Computed values

Q: What does DFT (r2SCAN) give for Cu diffusion along the Σ3 (112)[1-10] symmetric tilt grain boundary in fcc Ir (remark: this method missed its lab check)?
A: The E<sub>seg</sub> relative to the most stable bulk Ir site (negative = bound) is -0.22 eV.